First-principles data

a-SiO2 with 4.1 surface OH sites per nm², etch step (*O)3SiF + CF4(g) → (*O)2SiF2 + *OCF3 (CF4 breaking the Si-O back bond), at the silicon atom that originally has one 1.56 Å Si-F bond and 1.61, 1.62 and 1.63 Å Si-O bonds, losing the 1.63 Å bond, 1.45 nm² per cell
functional: r2SCAN+rVV10
remark: one patch of a glass that a learned potential made; one site of one small amorphous model; the surface is metastable, as it has a lower form; charges from the smooth valence density
Bader charge of the reacting O atom at the transition state: -1.60 e
Bader charge of the reacting Si atom at the transition state: 3.27 e
Bader charge of the reacting C atom at the transition state: 2.67 e
Bader charge of the reacting F atom at the transition state: -0.84 e